First-principles data

When one Ru atom adsorbed on two Mo monolayers grown pseudomorphically on W(110) is calculated with transition-state theory on PBEsol with r²SCAN+rVV10's prefactor (remark: not checked against measurements; the added element's arrangement is assumed), the rate per path of hopping in the easiest direction (25 °C) is 0.35 s⁻¹, the rate per path of hopping in the easiest direction (100 °C) is 130 s⁻¹, the rate per path of hopping in the easiest direction (250 °C) is 100000 s⁻¹ and the rate per path of hopping in the easiest direction (400 °C) is 4.3e+06 s⁻¹.
When a single Cu adatom on S-covered Ru(0001) (θ_S = 0.25 ML) is calculated with transition-state theory on RPBE with r²SCAN+rVV10's prefactor (remark: not checked against measurements; the added element's arrangement is assumed), the rate per path of hopping in the easiest direction (25 °C) is 6.7e+07 s⁻¹, the rate per path of hopping in the easiest direction (100 °C) is 4.8e+08 s⁻¹, the rate per path of hopping in the easiest direction (250 °C) is 4.6e+09 s⁻¹ and the rate per path of hopping in the easiest direction (400 °C) is 1.6e+10 s⁻¹.